Simulation summary

Formula, Space group, Case, Theory, Remark, Result, lab value
CaO, P42/mnm, -, DFT (r2SCAN), -, calculated bandgap energy 3.50 eV, CaO (Fm-3m): band gap = 7.0 eV
tetragonal TaNb2N3, "P4/mmm, No. 123", -, hybrid DFT (HSE06), -, V/N 12.5 A^3/atom, -
tetragonal Ag2CdGeS4, "I-4, No. 82", same cell size and shape as Ag2ZnGeS4, HSE12, -, calculated bandgap energy 2.45 eV, "unstrained Ag2CdGeS4 (orthorhombic, Pna2_1, Pna21): band gap = 2.32 eV"
RuPtO4, Cmmm, -, DFT (r2SCAN), -, lattice parameter along the a axis 6.395 angstrom; unit cell dimension b 6.388 angstrom; c-axis lattice parameter 3.141 angstrom; volumetric mass density 9.323 g cm⁻³; mean distance to the closest neighbouring atom 1.966 angstrom; average bond length from Pt to its 6 closest atoms 1.999 angstrom, -
trigonal Na2ThP2, "P-3m1, No. 164", -, hybrid DFT (HSE06), -, calculated bandgap energy 1.98 eV, -
NbTiCN, R3m, -, hybrid DFT (HSE06), -, wavenumber of the lowest-lying optical phonon at the Brillouin zone centre (negative if imaginary) 178.9 cm-1, -
tetragonal CuInGeS4, "I-4, No. 82", same cell size and shape as CuInSiS4, DFT-PBEsol, -, calculated minimum direct band gap 1.275 eV, -
tetragonal NbRh2Pd, "P4/mmm, No. 123", -, LAK, -, calculated bandgap energy 0.00 eV, -
orthorhombic Cs2CuCl, "Cmcm, No. 63", same cell size and shape as Cs2AgCl, DFT-PBEsol, without LO-TO splitting, ω_max(Γ) 152 cm-1, -
orthorhombic Ru2Cu2Co, "Immm, No. 71", -, PBEsol+DMFT, -, maximum dynamically screened moment of a d shell in the paramagnetic state 0.649 μ_B; maximum equal-time d-shell moment 1.607 μ_B; quasiparticle mass enhancement factor m*/m_b 1.603, -
H3S2, P1, -, HSE06+BSE, -, binding energy of the first direct exciton 2.255 eV; excitation energy of the lowest-lying bright excitonic state 3.882 eV; real part of the complex refractive index at 589 nm with excitonic effects 1.917, -
tetragonal LaNiRuSi2, "I-4m2, No. 119", -, BLYP, doubtful: it includes the strain energy of another functional's geometry, ΔE_f -0.65 eV atom⁻¹, -
trigonal BaCaZn2In2, "P-3m1, No. 164", -, r2SCAN+SOC, -, electronic density of states near the Fermi level (within about 0.2 eV) 0.382 states/eV per atom, -
tetragonal MoS3, "P4/ncc, No. 130", -, HSE06+D3, -, V/N 23.8 A^3/atom, -
orthorhombic CaSn2Se2S, "Amm2, No. 38", -, optB88-vdW, -, V/N 26.4 A^3/atom, -
orthorhombic Zr2PtAl3, "Cmmm, No. 65", -, r2SCAN+SOC, -, V/N 17.5 A^3/atom, -